Formula & Space group & Method & Remark & Result \\
\hline
rock-salt magnesium oxide (100)/antiperovskite Na3OCl (100) interface & - & r2SCAN+rVV10 & - & interface separation energy 0.501 J m-2; minimum interfacial distance 2.14 Å; interface dipole 0.665 eV \\
Fm-3m SrCl2(111) on Pbca PdSe2(001) & - & r2SCAN+rVV10 & - & interface separation energy 0.256 J m-2; minimum interfacial distance 3.24 Å; interface dipole 0.0730 eV \\
In0.25Ga0.75As0.6875Sb0.3125–In0.25Al0.5625Ga0.1875As0.625Sb0.375 heterointerface grown on InP(001) & - & HSE06 + SOC & - & conduction band offset (In0.25Al0.5625Ga0.1875As0.625Sb0.375 relative to In0.25Ga0.75As0.6875Sb0.3125) 0.570 eV; valence band offset (In0.25Ga0.75As0.6875Sb0.3125 relative to In0.25Al0.5625Ga0.1875As0.625Sb0.375) 0.221 eV; theoretical band gap Eg of In0.25Ga0.75As0.6875Sb0.3125 0.550 eV; theoretical band gap Eg of In0.25Al0.5625Ga0.1875As0.625Sb0.375 1.34 eV \\
HfTaC & R-3m & r2SCAN & - & total magnetic moment per atom 0.00 μ_B/atom \\
hafnium oxide (001) (Pbca) on an orthorhombic distrontium silicide (100) substrate & - & r2SCAN+rVV10 with HSE06 band edges & - & valence band offset (HfO2 relative to Sr2Si) -5.08 eV; conduction band offset (HfO2 relative to Sr2Si) 0.142 eV \\
β-Al0.5In0.25Ga1.25O3/β-Al1.5Ga0.5O3 on β-Al0.75Ga1.25O3(001) & - & a dielectric-dependent hybrid + SOC & this method failed a lab check: barrier for holes & valence band offset (β-Al0.5In0.25Ga1.25O3 relative to β-Al1.5Ga0.5O3) 0.416 eV \\
Ta3C2 & Fddd, no. 70 & r2SCAN & - & formation enthalpy -0.66 eV atom⁻¹ \\
boron nitride (BN) & F-43m, no. 216 & HSE06+D3 & - & total magnetic moment per atom 0.00 μ_B/atom \\
monoclinic Zn3Mo2O9 (10-2)/silica (110) (I-42d) interface & - & r2SCAN+rVV10 & - & minimum interfacial distance 1.65 Å \\
trigonal zirconium ditelluride (0001) contact to fluorite calcium fluoride (111) & - & r2SCAN+rVV10 with HSE06 band edges & this method failed a lab check: a barrier's change between two metals on one substrate & electron injection barrier 4.82 eV; hole injection barrier 4.67 eV \\
Sr7In3O2 & Cmmm, no. 65 & r2SCAN & - & cell volume per atom 28.6 Å^3/atom \\
Ce(001) on LiF(110) (rock salt structure) & - & r2SCAN+rVV10 & - & metal–substrate distance 2.52 Å \\